{"compound": "InP", "system": "(110) surface, d_slab = 12.5 Å", "method": "revPBE", "remark": "doubtful: it includes the strain energy of another functional's geometry", "surface energy σ [J/m^2]": 0.50, "lab value": "surface energy = 0.86 J/m² (single crystal, (110) face, indentation bend fracture)"}
{"compound": "orthorhombic TiTaSi4", "space_group": "F222, #22", "system": "(110) surface, d_slab = 8.3 Å", "method": "PBEsol", "surface energy σ [J/m^2]": 2.71}
{"compound": "L11 PtCu", "space_group": "R-3m", "system": "(10-10) surface, 6.3 Å film", "method": "BLYP", "remark": "doubtful: it includes the strain energy of another functional's geometry", "surface energy σ [J/m^2]": 1.12}
{"compound": "A-type La2O3", "system": "(0001) surface, d_slab = 6.2 Å", "method": "revPBE", "remark": "doubtful: it includes the strain energy of another functional's geometry", "surface energy σ [J/m^2]": 0.59}
{"compound": "tetragonal HfTaB2", "space_group": "P4/mmm, #123", "system": "(110) surface, d_slab = 7.0 Å", "method": "r²SCAN+rVV10", "remark": "doubtful: it includes the strain energy of another functional's geometry", "surface energy σ [J/m^2]": 2.60}
{"compound": "rhombohedral Hg2PBr", "space_group": "R3m, #160", "system": "(11-20) surface, d_slab = 8.6 Å", "method": "revPBE", "surface energy σ [J/m^2]": 0.10}
{"compound": "rhombohedral Al3InAsSb3", "space_group": "R3m, #160", "system": "(11-20) surface, d_slab = 13.0 Å", "method": "r²SCAN", "surface energy σ [J/m^2]": 0.97}
{"compound": "w-BN", "space_group": "P6_3mc, #186", "system": "(10-10) surface, d_slab = 11.0 Å", "method": "PBEsol", "remark": "doubtful: it includes the strain energy of another functional's geometry", "surface energy σ [J/m^2]": 2.50}
{"compound": "InN", "system": "(11-20) surface, d_slab = 3.6 Å", "method": "PBE", "surface energy σ [J/m^2]": 1.04}
{"compound": "Cu2InAlO4", "space_group": "C2/m", "system": "(010) surface, 7.6 Å film", "method": "vdW-DF-C09", "remark": "doubtful: it includes the strain energy of another functional's geometry", "surface energy σ [J/m^2]": 1.29}
{"compound": "tetragonal Al3As2Bi", "space_group": "I-4m2, #119", "system": "(100) surface, d_slab = 10.4 Å", "method": "RPBE", "remark": "doubtful: it includes the strain energy of another functional's geometry", "surface energy σ [J/m^2]": 0.46}
{"compound": "monoclinic Sc3AlIn2N6", "space_group": "C2/m, #12", "system": "(100) surface, d_slab = 4.7 Å", "method": "LDA", "surface energy σ [J/m^2]": 2.28}
{"compound": "CaF2-type CoSi2", "system": "(111) surface, d_slab = 9.3 Å", "method": "SevenNet-0 (machine-learned potential)", "surface energy σ [J/m^2]": 0.90}
{"compound": "rhombohedral InAlN2", "space_group": "R-3m, #166", "system": "(11-20) surface, d_slab = 6.2 Å", "method": "r²SCAN+D4", "surface energy σ [J/m^2]": 2.11}
{"compound": "TaNbN", "space_group": "P3m1", "system": "(11-20) surface, 4.6 Å film", "method": "r²SCAN+SOC", "remark": "doubtful: it includes the strain energy of another functional's geometry", "surface energy σ [J/m^2]": 2.76}
{"compound": "antifluorite K2PtCl6", "space_group": "Fm-3m, #225", "system": "(110) surface, d_slab = 6.9 Å", "method": "PBEsol", "surface energy σ [J/m^2]": 0.10}